[r²SCAN+rVV10] freestanding (111)-oriented monoclinic HfO₂ (P21/c) thin film with a thickness of 5 cation layers, H₂O adsorbed on both faces, 2 per 49 Å² on each (remark: not checked against measurements): mean bond length of OH bound to 1 cation (at the surface) = 2.08 Å, mean Bader charge of OH bound to 1 cation (at the surface) = -0.68 e, mean bond length of OH bound to 2 cations (at the surface) = 2.12 Å, mean Bader charge of OH bound to 2 cations (at the surface) = -0.66 e, mean bond length of H2O bound to 1 cation (at the surface) = 2.19 Å, mean Bader charge of H2O bound to 1 cation (at the surface) = 0.01 e